Calculated properties

Calculations on Ba2TiFeO6 (P4/mmm) with PET-OMat-S (machine-learned potential) yield an elastic stiffness coefficient c44 of 101.5 GPa, a polycrystalline Poisson's ratio ν (Hill average) of 0.225, a polycrystalline longitudinal elastic wave velocity v_l of 6.391 km s⁻¹, a transverse sound velocity v_t of the polycrystalline aggregate of 3.806 km s⁻¹ and a Debye characteristic temperature from elastic data of 531.3 K.
Calculations on Mn2ZrGeO6 (R3) with MACE-MPA-0 (machine-learned potential) yield an elastic stiffness coefficient c44 of 67.89 GPa, a polycrystalline Poisson's ratio ν (Hill average) of 0.320, a polycrystalline longitudinal elastic wave velocity v_l of 7.069 km s⁻¹, a transverse sound velocity v_t of the polycrystalline aggregate of 3.636 km s⁻¹ and a Debye characteristic temperature from elastic data of 531.8 K.
With SevenNet-0+D3(BJ) (machine-learned potential), we obtain for AlGa3In2N6 (P3m1, trigonal) an elastic stiffness coefficient c44 of 63.37 GPa, a polycrystalline Poisson's ratio ν (Hill average) of 0.311, a hardness (Vickers, empirical estimate) of 11.04 GPa, a polycrystalline longitudinal elastic wave velocity v_l of 6.658 km s⁻¹, a transverse sound velocity v_t of the polycrystalline aggregate of 3.488 km s⁻¹ and a Debye characteristic temperature from elastic data of 498.3 K.
Calculations on body-centered cubic molybdenum with DFT-LDA yield an elastic stiffness coefficient c44 of 109.0 GPa. In experiments on Mo (Im-3m), the C44 is 108 GPa (single crystal).
With MACE-MPA-0 (machine-learned potential), we obtain for hcp zinc metal an elastic stiffness coefficient c44 of 17.57 GPa, a polycrystalline Poisson's ratio ν (Hill average) of 0.322, a polycrystalline longitudinal elastic wave velocity v_l of 3.440 km s⁻¹, a transverse sound velocity v_t of the polycrystalline aggregate of 1.765 km s⁻¹ and a Debye characteristic temperature from elastic data of 237.6 K. Experimentally, it has a C44 of 38.3 GPa (single crystal, 298 K, adiabatic), a Poisson's ratio of 0.249 (A3), a longitudinal speed of sound of 4.187 km/s (293 K, rolled), a transverse speed of sound of 2421 m/s, or 2.421 km/s (293 K) and a Debye temperature of 305 K (hcp).
With MACE-MPA-0 (machine-learned potential), we obtain for Au2Mg (I4/mmm, tetragonal) an elastic stiffness coefficient c44 of 42.08 GPa and a polycrystalline Poisson's ratio ν (Hill average) of 0.376.
Calculations on LiMgAs (P4/nmm) with GGA-PBEsol yield an elastic stiffness coefficient c44 of 49.11 GPa.
Calculations on FeNi2Rh (P3m1, trigonal) with MACE-MPA-0 (machine-learned potential) yield an elastic stiffness coefficient c44 of 62.97 GPa, a polycrystalline Poisson's ratio ν (Hill average) of 0.321, a polycrystalline longitudinal elastic wave velocity v_l of 5.514 km s⁻¹, a transverse sound velocity v_t of the polycrystalline aggregate of 2.832 km s⁻¹ and a Debye characteristic temperature from elastic data of 408.5 K.